Calculated properties

Q: What does r2SCAN give for Ga$_{3}$PAsN in Imm2?
A: The density ρ is 5.167 g/cm³, the mean NN distance is 2.212 Å, the a-axis length is 3.701 Å, the b-axis lattice constant is 3.702 Å, the c-axis lattice parameter is 15.44 Å and the mean N-site bond distance (CN = 4) is 2.088 Å.

Q: What does r2SCAN give for BeZnS$_{2}$ in P$\bar{4}$m2?
A: The a-axis length is 3.610 Å, the c-axis lattice parameter is 5.185 Å, the density ρ is 3.404 g/cm³, the mean NN distance is 2.184 Å, the shortest Be–X distance (X in the first shell) is 2.143 Å and the maximum first-shell bond length around beryllium is 2.143 Å.

Task: estimate the PBEsol result for Ba$_{2}$CN$_{2}$BrI in Cm (at 6 GPa).
Answer: average volume per atom 23.7 A^3/atom

Task: estimate the HSE06 result for Ba2SrCaSe4 in P2/m.
Answer: theoretical electronic band gap 2.79 eV